Calculated properties

* cubic BN (F-43m, #216), Sn on the B site, charge +1: r2SCAN distance from Sn to N (the 4 nearest N) 1.89 Å, stretching force constant between Sn and N (the 4 nearest N) 29.0 eV/Å²